Calculated properties

[DFT (PBEsol)] As2NbO10Ta (space group Amm2, no. 38): polycrystalline transverse sound velocity = 2.573 km/s, Debye characteristic temperature from elastic data = 351.3 K
[DFT (PBEsol)] Pb3HgTe4 (space group P4/mmm): density of states within about 0.2 eV of the Fermi energy = 0.389 states/eV per atom, modulus of rigidity (Hill average) = 18.21 GPa, VRH Young's modulus = 48.23 GPa, elastic stiffness constant C11 = 69.93 GPa, elastic stiffness constant C12 = 47.56 GPa, elastic stiffness constant C13 = 21.72 GPa
[HSE12s] PdNiIn2 (space group Fm-3m): density of states within about 0.2 eV of the Fermi energy = 0.279 states/eV per atom, mean Fermi velocity ⟨vF⟩ = 12.37 10⁵ m/s
[DFT (r2SCAN)] Mn3CdN (space group Pm-3m), on the lattice of Mn3ZnN: mean NN distance = 2.142 Å, average Cd-site bond length (12 nearest neighbors) = 2.797 Å
[HISS] AlAs6In6P (space group R3m, no. 160): calculated direct gap Eg,dir = 0.989 eV
[WC] Mg2Ru3In (space group Cmmm): V/N = 15.6 Å³/atom
[HSE06+D3] AsSSi (space group P-1, no. 2), +2.4% axial strain in the [100] direction: lattice parameter along the a axis = 4.512 Å, b lattice parameter = 5.816 Å, unit-cell edge length c = 6.309 Å, mass density = 3.090 g/cm³, mean NN distance = 2.227 Å, distance from arsenic to the closest atom in its first coordination shell = 2.390 Å
[PET-OMAD-S (machine-learned potential)] CTiV (space group Pmn2_1, no. 31): compression modulus = 185 GPa
[hybrid DFT (HSE06)] Mg4Bi2O (space group I4/mmm) (remark: doubtful: the gap is so narrow that the bands may be inverted): hole conductivity effective mass (directional harmonic mean) = 0.258 m₀
[r²SCAN-L] CuPSe (space group Pmn21): calculated band gap = 0.00 eV
[PET-MAD-S 1.6 (machine-learned potential)] Au3V (space group P4/mmm, no. 123) (remark: not the ground state): modulus of rigidity (Hill average) = 33.51 GPa, VRH Young's modulus = 92.87 GPa, elastic stiffness constant C11 = 207.4 GPa, elastic stiffness constant C12 = 105.3 GPa, elastic stiffness constant C13 = 113.7 GPa, elastic stiffness constant C33 = 151.7 GPa
[DFT (PBEsol)] Al2B2AsP3 (space group Pm): V/N = 16.1 Å³/atom
[PET-OMAD-S (machine-learned potential)] Sc3Sn2Zr (space group P-4m2, no. 115): frequency of the lowest Γ-point optical mode (negative values denote imaginary frequencies) = 87.92 cm-1
[HSE06+D3(BJ)] InSe (space group C2/m, no. 12): calculated direct gap Eg,dir = 1.296 eV [observed: InSe (layered): smallest direct gap = 1.42 eV (optical)]
[DFT (r2SCAN)] BaZnAgGe2 (space group I-4m2): 300 K lattice-scattering resistivity in the basal plane = 23.81 uOhm cm, c-axis electron-phonon resistivity at 300 K = 26.82 uOhm cm, electron-phonon coupling constant λ = 0.452, electron mean free path λ (300 K) = 8.617 nm
[AK13] CuF2Li4N (space group Immm, no. 71): hole conductivity effective mass (directional harmonic mean) = 1.133 m₀
[HSEsol] C6Sr (space group R-3m, no. 166): elastic stiffness constant C33 = 116.2 GPa, elastic stiffness constant C44 = 20.34 GPa, polycrystalline Poisson's ratio ν (Hill average) = 0.233
[PET-MAD-S 1.6+D3(BJ) (machine-learned potential)] Al2MgS2Se2 (space group P2, no. 3): V/N = 23.1 Å³/atom
[PET-OMat-S (machine-learned potential)] Ag2GaInTe4 (space group I-4, no. 82), external pressure of 2 GPa: V/N = 31.8 Å³/atom
[DFT-LDA] As2GeMg2P2Pb (space group C2, no. 5): hole conductivity effective mass (directional harmonic mean) = 0.170 m₀, mixing energy relative to MgGePAs and MgPbPAs in the I212121 structure = 2.980 meV atom⁻¹
[hybrid DFT (HSE06)] CuGdO2 (space group P6_3/mmc, no. 194), under biaxial strain of -2% in the (0001) plane: frequency of the lowest Γ-point optical mode (negative values denote imaginary frequencies) = 31.38 cm-1
[DFT (PBEsol)] Ag2S2SnTe2Zn (space group Fmm2, no. 42): frequency of the lowest Γ-point optical mode (negative values denote imaginary frequencies) = 31.25 cm-1
[DFT (PBEsol)] AlGaS2 (space group Pnma, no. 62): me* = 0.44 m₀
[DFT (r2SCAN)] LaOPZn (space group P4/nmm, no. 129): lattice thermal conductivity at 300 K, averaged over x, y and z = 8.491 W/m·K, κL perpendicular to c at 300 K = 10.68 W/m·K, κph ∥ c at 300 K = 4.106 W/m·K, isotopically pure lattice thermal conductivity κ_pure at 300 K, averaged over x, y and z = 8.642 W/m·K